Within r²SCAN, a (10-1)-oriented Pd3B surface (No. 12) is found to have a workfunction of 4.88 eV.
CuCd2 (No. 70) was studied in r²SCAN, where its ρ_calc equals 8.89 g cm⁻³, its E_hull (compound itself excluded from the hull) equals 16 meV/atom, its E_coh per atom equals 2.00 eV atom⁻¹ and its N(EF) equals 0.23 per eV per atom.
ordered Mg0.75Cd0.25Te (No. 115) was studied in perturbation theory (r²SCAN), where its optical dielectric constant (AMSET input) equals 5.5.
Within r²SCAN, delta-strontium metasilicate is found to have a ρ_calc of 3.84 g cm⁻³, an E_hull (compound itself excluded from the hull) of 16 meV/atom and an E_coh per atom of 6.23 eV atom⁻¹. As measured, SrSiO3 (hexagonal SrSiO3) has a density of 3.65 g/cm³ (single crystal).
Within r²SCAN with independent particles and HSE06's gap, Bi2MgSnO6 (R3) (gap: HSE06, wavelength: 589, thickness: 500) is found to have a polarization-dependent absorption edge shift of 0.00 eV, an α(589 nm) of 0.00 per μm, a theoretical maximum solar cell efficiency for a film 500 nm thick of 0.0 %, a high-frequency dielectric constant ε∞ in the independent-particle approximation of 4.86 and an Abbe no. of 23.6.
Within HSE06 with spin-orbit coupling where it matters, at 300 K, irarsite (IrAsS) (No. 198) (carriers: electrons) is found to have a m*_DOS,e (HSE06) of 0.60 m_0.
Mn5OF11 (No. 1) was studied in r²SCAN+U (remark: without scattering by spins), where its r2SCAN+U phonon thermal conductivity in the a direction at 300 K from Boltzmann transport theory equals 1.39 W/(m·K), its κ_lat,b (300 K, BTE, r²SCAN+U) equals 1.54 W/(m·K), its lattice thermal conductivity along the c axis at 300 K (BTE, r2SCAN+U) equals 1.03 W/(m·K), its largest eigenvalue of κ_lat (r2SCAN+U, phonon BTE, T = 300 K) equals 1.66 W/(m·K) and its κl,avg (300 K, isotopically pure, BTE, r²SCAN+U) equals 1.36 W/(m·K).
Within r²SCAN+rVV10, MgIn2N2 (No. 166) (gap: own, wavelength: 276, thickness: 500) is found to have a calculated offset of the absorption edge above Eg of 0.16 eV, a calculated Kane parameter Ep for the transition across the lowest direct bandgap of 4.25 eV, a refractive index n (λ = 276 nm) of 2.60 and a Δn(276 nm) of 0.044.
Within r²SCAN, calcium pyrovanadate (No. 2) is found to have a static εr of 11.4.
Within GGA-PBEsol, Ba4SI3 (No. 13) (wavelength: 1550, thickness: 10) is found to have an absolute reflectance anisotropy between polarizations at 1550 nm of 12 points.
In5Bi2Te (Cm) was studied in r²SCAN+rVV10, where its atomic volume equals 29.0 Å³ per atom.
ZnInAsTe (No. 160) was studied in G0W0 with spin-orbit coupling, where its calculated energy band gap equals 0.86 eV.